Calculated properties

crystal & space group & functional & remark & excess enthalpy over a mechanical mixture of I4/mmm Ta$_{3}$Se$_{2}$ and I4/mmm V$_{3}$Se$_{2}$ [meV per atom] \\
\hline
Ta3V3Se4 & Amm2 & HISS & doubtful: it includes the strain energy of another functional's geometry & 2.708 \\